DFT results

According to HSE06-D3//r2SCAN+rVV10, HCOOH adsorbed on the hydroxylated monoclinic ZrO2 (-111) surface (4.5 bridging OH/nm²) (molecularly adsorbed at 0.75 per nm²) (remark: not checked against measurements; at best metastable, as a reacted form is lower in r2SCAN+rVV10; a bond of the surface opens) has an E_slab+ads − E_slab − E_ads,free of -1.22 eV.
At the r2SCAN+rVV10 level, Mo(CO)6 adsorbed on bare C54-TiSi2(001) (coverage 0.64 per nm², intact) (remark: the thin slab distorts; the surface is metastable, as it has a lower form; at best metastable, as a reacted form is lower in r2SCAN+rVV10) shows an energy cost of deforming the surface to its adsorbed geometry of 0.81 eV, a ΔE_def of the adsorbate of 8.31 eV, an interaction energy of the deformed adsorbate and surface of -12.49 eV and an E_c^nl contribution to E_ads of -0.80 eV.
At the ωB97M-V//ωB97X-D3(BJ) level, the gas-phase dissociation CrO2H2⁺ (rearranged) → Cr(O)H2⁺ (rearranged) + O (remark: not checked against measurements; unsure, as CCSD(T) disagrees; the double hybrid and the other functionals disagree) shows a 0 K dissociation energy of 4.68 eV.
According to r2SCAN, a substitutional iridium impurity at the hafnium site in o-HfO2 (#29) has a shortest Ir–O separation, defect charge +3 of 1.88 Å, an Ir displacement from the ideal lattice site, charge state +3 of 0.07 Å, a shortest Ir–O separation, defect charge 0 of 2.00 Å, an Ir displacement from the ideal lattice site, charge state 0 of 0.27 Å, a shortest Ir–O separation, defect charge -1 of 2.06 Å and an Ir displacement from the ideal lattice site, charge state -1 of 0.38 Å.
At the ωB97M-V//r2SCAN+rVV10 level, Zr(NEtMe)4 adsorbed on amorphous SiO2 with 4.1 OH per nm² (molecularly adsorbed at 0.69 per nm²) (remark: the same calculation in r2SCAN+rVV10 missed its lab check; one small patch, and a learned potential made the glass; the surface is metastable, as it has a lower form; at best metastable, as a reacted form is lower in r2SCAN+rVV10) shows an E_slab+ads − E_slab − E_ads,free of -1.43 eV.
At the HSE06 on r2SCAN geometries level, a Ga atom (neighbours O at 1.81, 1.85, 1.86 and 1.87 Å; nearest metal Zn at 2.75 Å; 4.11 Å from the defect) at an O vacancy (charge +1; the missing O was bonded to 1 Ga and 3 Zn; nearest metals Ga at 1.6 Å, Zn at 2.0 Å, Zn at 2.2 Å, Zn at 2.3 Å and Zn at 3.2 Å) in amorphous Ga-Zn oxide (Ga:Zn = 1:2) (remark: a learned potential made the glass; this form is never the stable one in HSE06) shows a site-projected s spin magnetisation (PAW sphere) of 0.002 electrons, an atomic p spin population (PAW sphere) of 0.003 electrons and a l = 2 spin population in the atom's PAW augmentation sphere of 0.001 electrons.
At the ωB97M-V//ωB97X-D3(BJ) level, the gas-phase dissociation W(SiMe3)F5⁻ → WF5⁻ + SiMe3 (remark: not checked against measurements) shows a 0 K dissociation energy of 2.34 eV.
According to CCSD(T)//ωB97X-D3(BJ), gaseous SiMeCl3 (name: trichloro(methyl)silane) has an adiabatic electron affinity of 0.19 eV.
According to RPBE, Cu substituting for Al at the Σ3 (111)[1-10] symmetric tilt grain boundary in CsCl-type NiAl (1.76 solute atoms per nm²) (remark: not checked against measurements; the solute's site lies off the boundary plane) has a minimum E_seg with respect to an equivalent bulk NiAl site (negative if bound) of 0.02 eV.
According to RPBE//rev-vdW-DF2, NH3 adsorbed on Ru(10-11) (lateral cell area: 0.93 nm²) has a ΔE_ads per adsorbate (mean, 1.1 nm^-2, negative = exothermic) of -0.73 eV, a ΔE_ads per adsorbate (mean, 2.2 nm^-2, negative = exothermic) of -0.64 eV, a ΔE_ads per adsorbate (mean, 3.2 nm^-2, negative = exothermic) of -0.56 eV, a ΔE_ads per adsorbate (mean, 4.3 nm^-2, negative = exothermic) of -0.44 eV, a ΔE_ads per adsorbate (mean, 5.4 nm^-2, negative = exothermic) of -0.31 eV and a ΔE_ads per adsorbate (mean, 6.5 nm^-2, negative = exothermic) of -0.20 eV.
At the r2SCAN level, a rhodium substitutional in diamond-cubic Ge (total spin moment of 1 μB in the 0 charge state and 0 μB in the -1 charge state) (remark: a lower electronic state was found; such energies were too low in their lab check) shows a vertical defect-to-conduction-band transition energy, initial charge -1 of 0.23 eV and a vertical optical emission energy, defect to valence band, charge -1 before capture of 0.22 eV.
At the PBEsol level, yttrium-doped wurtzite Al0.75Sc0.25N (16.7% of cation sites) ((0001) film, in-plane biaxial strain +1%, a single quasi-random Al28Sc12Y8N48 configuration) (remark: not checked against measurements) shows an a-axis length of 3.392 Å and a lattice parameter c of 4.950 Å.